We ran PBE+D3 on a neutral nitrogen-site vacancy (site 1 of 2) in beta-N4Si3 (P6_3/m, no. 176) (28-atom simulation cell, N-rich chemical potentials) (remark: doubtful: it includes the strain energy of another functional's geometry) and found that its formation energy is 5.87 eV.